r²SCAN predicts that a Ga atom (bonded to 4 O; 3.13 Å from the defect) at an O vacancy holding two H (charge 0; as two H on metals; the missing O was bonded to 3 In and 1 Ga; nearest metals Ga at 1.9 Å, In at 2.3 Å, In at 2.4 Å, In at 2.8 Å and In at 3.6 Å) in amorphous InGaZnO4 of low density (5.53 g/cm³) (remark: not checked against measurements; a learned potential made the glass; includes a lasting rearrangement of the glass; with the core hole its sign may differ) has an initial-state Ga 1s binding-energy shift (relative to its element's mean in the defect-free film) of 0.01 eV and an initial-state Ga 1s binding-energy shift (relative to the same atom without the defect) of -0.06 eV.